Simulation summary

compound; symmetry; system; functional; remark; formation enthalpy [eV/atom]
In2MoO6; I-42m; -; HSE06; -; -1.72
YGe; P63/mmc; starting from the wurtzite structure; r2SCAN; -; -0.43
TaCo5; Cmmm; ferromagnetically ordered; r2SCAN; doubtful: it includes the strain energy of another functional's geometry; -0.01
Ni4P2O9; Pnma; -; PBEsol; doubtful; -1.37
Ti2Au3; Cmcm; -; PBEsol; -; -0.46
MnRhCoAl; F-43m; -; r2SCAN+rVV10; -; -0.59
Cr2TaZrC4; P2/m; -; r2SCAN; not the ground state; -0.39
La2PbTiO6; R3; -; PBEsol; -; -2.91
K2HgTiSe4; I-42m; -; PBEsol; -; -0.93
Nb3CrN3; Immm; -; WC; doubtful: it includes the strain energy of another functional's geometry; -1.14
ordered Mg0.75Zn0.25S; P-43m; -; WC; doubtful: it includes the strain energy of another functional's geometry; -1.27
CsSrBi; P4/nmm; -; LDA; -; -0.78
Ni5Pd; P4/mmm; ferromagnetically ordered; RPA@PBEsol; doubtful: it includes the strain energy of another functional's geometry; 0.00
NbMoCr2C2; Pm; -; rMS-RPBEl; -; -0.10
TaAsSe; P4/nmm; -; MACE-MPA-0 (machine-learned potential); -; -0.32
ZnPd2In; Fm-3m; -; WC; -; -0.52
PdCo2Ge2; P4/mbm; -; MACE-MPA-0 (machine-learned potential); -; -0.21
LuCrO4; I41/amd; spins ferromagnetic; r2SCAN; -; -2.77
HfTaS2Te2; P3m1; -; r2SCAN+rVV10; -; -1.07
Sc2Cu2Al; Immm; -; r2SCAN; -; -0.38
AgAlS2; Amm2; -; PET-OMat-S (machine-learned potential); -; -0.61
Ga2Al4Sb3As3; Cm; -; r2SCAN; -; -0.35
LaLi5; F-43m; -; AM05; doubtful: it includes the strain energy of another functional's geometry; 0.08
Sr3Bi2; P-3m1; -; PET-MAD-S 1.6 (machine-learned potential); -; -1.10